Calculated properties

IrCu2 in #164 | PET-MAD-S 1.6 (machine-learned potential) | bulk modulus: 184 GPa
CsMgH2F in #123 | SOGGA | bulk modulus: 45 GPa
Ga4SbPBi2 in #82 | MACE-MPA-0 (machine-learned potential) | bulk modulus: 51 GPa
KNaSrSn in #216 | PET-OMat-S (machine-learned potential) | bulk modulus: 18 GPa
Pd3Ag2AuO6 in P2/m | PBEsol | bulk modulus: 144 GPa
MgSnN2 in #122 | PBEsol | bulk modulus: 129 GPa
Hf4S2Se5Te in #156 | rVV10 | bulk modulus: 36 GPa
Na2LaYSe4 in #10 | PBEsol | bulk modulus: 38 GPa
GaAsS3Se in #1 | SevenNet-l3i5 (machine-learned potential) | bulk modulus: 12 GPa
CsCdSb in P63/mmc | PET-OMAD-S+D3(BJ) (machine-learned potential) | bulk modulus: 26 GPa
Ti4NiAg in #65 | HSE06 | bulk modulus: 137 GPa
AgGa2BiSe2 in #119 | PET-MAD-S 1.6 (machine-learned potential) | bulk modulus: 48 GPa